Computed values

| compound | space group | case | functional | result | lab value |
|---|---|---|---|---|---|
| GaAl3Sb4 | P-43m | - | GW (G0W0 from r2SCAN) | calculated smallest direct gap 1.421 eV | - |
| MgCaS2 | R-3m | - | HSE06 hybrid DFT | calculated smallest direct gap 4.683 eV | - |
| CSbO3 | #166 | keeping the CBiO3 lattice | HSE06+D3 | calculated smallest direct gap 2.537 eV | - |
| Be2CuGaTe4 | #121 | - | DD-r2SCANH | calculated smallest direct gap 2.377 eV | - |
| InGa5Se5S | Cm | at 4 GPa | HSE06+D3(BJ) | calculated smallest direct gap 1.854 eV | - |
| Cd3Zn2Se4Te | #8 | - | HSE06 hybrid DFT | calculated smallest direct gap 1.523 eV | - |
| Sb2O3 | #14 | -3.6% biaxial strain in (010), no Poisson relaxation | evGW0@r2SCAN | calculated smallest direct gap 3.430 eV | unstrained Sb2O3 (orthorhombic, Pccn): optical gap = 3.3 eV |
| GeTiO4 | #9 | +2% biaxial strain in (100), no Poisson relaxation | GW (G0W0 from r2SCAN) | calculated smallest direct gap 7.121 eV | - |
| Sr2SSe | #166 | - | DFT (PBEsol) | calculated smallest direct gap 2.626 eV | - |
| Li6Au2IBr3 | #5 | - | DFT (PBEsol) | calculated smallest direct gap 2.184 eV | - |
| AgZnPO4 | #82 | (001) in-plane biaxial strain of -0.8% | revM06 | calculated smallest direct gap 6.382 eV; energy relative to the unstrained cell 0.327 meV/atom; mean in-plane stress, positive in tension -0.406 GPa | - |
| Ba2Mg2SeS3 | #25 | - | r2SCAN meta-GGA | calculated smallest direct gap 2.608 eV | - |